When an O atom (bonded to 2 Ga and 1 Zn; 2.94 Å from the defect) at interstitial H (charge -1; as H on metal; nearest metals Ga at 1.7 Å, Zn at 1.7 Å, Zn at 3.4 Å, In at 3.6 Å and Zn at 3.6 Å) in InGaZnO$_{4}$ in a low-density amorphous state at 4.75 g/cm³ is calculated with DFT-r2SCAN (remark: such values missed their lab check; a learned potential made the glass; usually not the lowest form at this charge; the sign means little, as η is near 1), the quadrupole coupling C_Q of ¹⁷O is -4.46 MHz and the field-gradient asymmetry η is 1.